trigonal Fe7Ni2 (space group P-31m, no. 162) by PBEsol+DMFT → largest long-lived d-shell local moment in the paramagnetic state 2.073 μB, largest unscreened (instantaneous) d-shell local moment 2.508 μB